DFT results

At the r2SCAN+rVV10 level, the cubic potassium magnesium fluoride (110)/trigonal CaMg₂As₂ (0001) interface shows a separation work of 0.693 J m-2, a minimum interfacial distance of 1.95 Å and an interfacial dipole of -0.317 eV.